Calculated properties

Task: estimate the r2SCAN-D4//PBE0-D3(BJ) result for the gas-phase reaction V(OiPr)4 + H2O → V(OH)(OiPr)3 + iPrOH (remark: not checked against measurements; the saddle lies below the separated products; the barrier from the reactants' complex may be much higher).
Answer: activation enthalpy at 298 K (one step, from separated reactants) 5.2 kJ/mol